Simulation summary

Task: estimate the GGA-PBEsol result for Cr substituting for Si in chalcopyrite MgSiAs2 in I-42d (1 in 16).
Answer: net spin moment of the cell 2 μB and largest spin moment on one atom 2.046 μB

Task: estimate the r²SCAN result for a neutral B vacancy (site 1 of 2) in InAl2B2As5 in P1 (30-atom cell, from the pure elements) (remark: doubtful).
Answer: defect formation energy 1.51 eV

Task: estimate the HSE result for K3BAs2 in C2/c.
Answer: calculated band gap 1.97 eV

Q: What does GGA-PBEsol give for a neutral chromium-on-tungsten antisite defect (Cr_W) (site 2 of 2) in hexagonal NbW4CrN6 in P-6m2, hexagonal (48-atom host supercell, chemical potentials taken from the elemental phases) (remark: not the ground state; doubtful)?
A: The defect formation energy is -0.96 eV.

Q: What does HSE give for the (010) surface of Sc3Cu in Immm (9.5 Å film)?
A: The density of states within about 0.2 eV of the Fermi level is 1.111 states/eV per atom.

Q: What does r²SCAN give for orthorhombic CaMgFe6O10 in Amm2, orthorhombic?
A: The volume is 10.2 Å³/atom.

Q: What does GGA-PBEsol give for barium-site lanthanum (La_Ba) in monoclinic BaCuSi2P3 in P21/m, monoclinic (substituted fraction x = 1/6)?
A: The substitution energy is 0.54 eV.

Q: What does r2SCAN+D3(BJ) give for TiPt3Se8 in P2/m?
A: The volume is 21.6 Å³/atom.